Computed values

Calculations on TbRu₂B₂ (space group I4/mmm, #139) (fixed TbFe₂B₂ cell) with DFT-r2SCAN (remark: doubtful: it relaxed to a cell whose proportions differ from the given one's by over 8%) yield a density of states within about 0.2 eV of the Fermi energy of 1.251 states/eV per atom, a spin polarisation near the Fermi level of -44.85 % and a maximum local spin moment of 6.140 Bohr magnetons.
With DFT-PBEsol, we obtain for V₂CP MAX phase (space group P6₃/mmc, #194) a phonon-limited in-plane resistivity ρab at 300 K of 21.14 μΩ·cm, a phonon contribution to the c-axis resistivity at 300 K of 15.53 μΩ·cm, a dimensionless electron–phonon coupling λel-ph of 0.341 and an electron MFP at 300 K of 6.801 nm.
Calculations on PbRuTeO₆ (space group P312, #149) (external pressure of 5 GPa) with DFT-PBEsol (remark: without LO-TO splitting) yield an ω_max(Γ) of 644 1/cm.
With MACE-MPA-0 (machine-learned potential), we obtain for ZrTiLiIn (space group P4mm, #99) (remark: without LO-TO splitting) an ω_max(Γ) of 386 1/cm.